CaTiAs2O8 (C2/m), on the lattice of CaTiP2O8; sX-LDA; calculated smallest direct gap 4.055 eV
Ir<sub>2</sub>ZnGe (Fm-3m); DFT (PBEsol); density of states within about 0.2 eV of the Fermi level 0.413 states/eV per atom; shear modulus (Hill average) 48.42 GPa; Young's modulus (Hill average) 136.3 GPa; elastic constant C11 280.9 GPa; elastic constant C12 227.5 GPa; elastic constant C44 72.09 GPa